Simulation summary

DFT (PBE) gives Pb3S2Se (No. 164) a Voigt–Reuss–Hill shear modulus of 30.10 GPa, a polycrystalline Young's modulus (Hill) of 75.53 GPa, a C11 of 89.21 GPa, a C12 of 26.84 GPa and a C13 of 38.17 GPa.
vdW-DF-C09 gives the (11-20) face of Al3Ga2P4As (No. 160) (5.8 Å film) an electron affinity of 5.03 eV.
DFT (PBEsol) predicts that a slab cut parallel to the (001) plane of Pd2Co3 (about 8 Å thick ({210} on the underlying cubic axes), with Ni for the outermost Pd) has a magnetic moment of 1.30 μB per atom.
vdW-DF-cx predicts that the (1 1 0) face of BPC2 (No. 17) (11.4 Å film) has a VBM depth below vacuum of 5.09 eV.
DFT-LDA gives the (11-20) surface of ZrTi2 (P-6m2) (4.7 Å film) a work function Φ of 3.74 eV.
DFT (PBE) gives a Ge atom occupying a Ga lattice site (Ge_Ga) (site 3 of 3) in Ga3ScMg2O8 (No. 8) (1 in 6) a substitution energy of 2.02 eV.
DFT (PBE) predicts that the (0 0 1) face of Fe3Mn2 (No. 71) (12.5 Å film) (remark: doubtful) has a work function Φ of 4.27 eV.
r2SCAN+D3(BJ)-ATM gives Hg4Te3Se (No. 215) an atomic volume of 33.5 Å³ per atom.